## O4WZn [P2/c], +2% uniaxial strain along [010]
MACE-MPA-0+D3(BJ) (machine-learned potential) results
lowest optical phonon at the zone centre (negative if imaginary): 98.47 cm⁻¹

## O4Zn2Zr [Imma]
SevenNet-l3i5+D3(BJ) (machine-learned potential) results
lowest optical phonon at the zone centre (negative if imaginary): 20.61 cm⁻¹

## Mg3Y2Sc [P4/mmm]
DFT-LDA results
volume: 24 Å³/atom

## AlMo2Ru [Immm]
GGA-PBEsol results
resistivity at 300 K: 11 μΩ cm

## As4BeHgSn2 [I-4]
PET-OMat-S+D3(BJ) (machine-learned potential) results
bulk modulus: 60 GPa

## GaMgNiSr [R3m]
r2SCAN-L results
density of states within about 0.2 eV of the Fermi level: 0.572 states/eV per atom
mean Fermi velocity: 4.964 10⁵ m/s

## Ca4Fe [Pm-3m]
PET-OMat-S (machine-learned potential) results
longitudinal speed of sound in a polycrystal: 4.655 km/s
transverse speed of sound in a polycrystal: 2.782 km/s
elastic Debye temperature: 278.4 K

## CdPb2S5Sn2 [R-3m]
r2SCANh+SOC results
computed band gap: 0.5 eV

## chalcopyrite CdGeP2 [I-42d], -2% biaxial strain in the (110) plane
HSE results
remark: without LO-TO splitting
highest zone-center phonon: 408 cm-1

## Al2As2BP [Immm]
GGA-PBEsol results
density of states within about 0.2 eV of the Fermi level: 0.391 states/eV per atom
shear modulus (Hill average): 33.02 GPa
Young's modulus (Hill average): 88.78 GPa
Poisson's ratio (Hill average): 0.344
longitudinal speed of sound in a polycrystal: 5.646 km/s
transverse speed of sound in a polycrystal: 2.752 km/s

## NTaTi3 [Pm-3m]
SevenNet-0 (machine-learned potential) results
remark: without LO-TO splitting
highest zone-center phonon: 229 cm-1

## Mg2CdHgZnS5 [Cm]
HSE results
shear modulus (Hill average): 21.74 GPa
Young's modulus (Hill average): 58.35 GPa
highest zone-centre vibration of the computed cell: 355.9 cm⁻¹
energy of mixing from Mg2Hg2ZnS5 and Mg2Cd2ZnS5 in the Cm structure: 0.190 meV/atom
Poisson's ratio (Hill average): 0.342
longitudinal speed of sound in a polycrystal: 4.648 km/s